Calculations on C17H12BrClN2O (P-1) with r2SCAN with spin–orbit coupling yield an energy separation of the spin-split valence bands of 0.00 meV, a spin-splitting coefficient αVB of 0.00 eV Å, a SOC-induced conduction-band spin splitting of 0.00 meV and a spin-splitting parameter α of the conduction band of 0.00 eV Å. With r²SCAN, we obtain for AlGaCu2La (I-4m2) a hyperbolic window width of 0.00 eV and an absorptive part ε2 of the interband dielectric function averaged from 800 to 2500 nm of 31. With r²SCAN, we obtain for IrNdSi (P2_13) an EFG Vzz (Si) of 4.22 ×10²¹ V/m² and a η of the EFG at Si of 0.00. Calculations on IrKRb2Cl6 (P-3m1) with r2SCAN+rVV10 yield a mh (∥ ab) of 4.7 m0. With r²SCAN, we obtain for Pd2NiSc3 (P4/mmm) an interband part of Im ε(ω) at a photon energy of 3 eV of 6.5 and an interband part of Im ε(ω) at a photon energy of 5 eV of 13. Calculations on Ba2Pt4InSn (P-3m1) with r²SCAN yield a density of states at the Fermi energy of 0.41 per eV per atom. Calculations on Cu2AsSe4 (P-42m) with r²SCAN yield a plasma energy ħω_p of 2.79 eV, a root mean square (RMS) electron velocity on the Fermi surface of 2.93 ×10⁵ m/s, an electrical resistivity times electron MFP of 20.0 ×10⁻¹⁶ Ω m², a smallest principal plasma frequency of 2.75 eV, a ħω_p (max) of 2.87 eV and a figure of merit ρλ along the optimal transport axis of 18.9 ×10⁻¹⁶ Ω m². With r2SCAN+rVV10, we obtain for TlK2CsBr4 (P2/m) an EFG Vzz (Cs) of 2.65 ×10²¹ V/m², a η of the EFG at Cs of 0.90, a magnitude of e²qQ/h at the Cs site of 0.219 MHz, a frequency of the uppermost Cs NQR line of 0.043 MHz, an EFG Vzz (Tl) of -2.56 ×10²¹ V/m² and a η of the EFG at Tl of 0.44.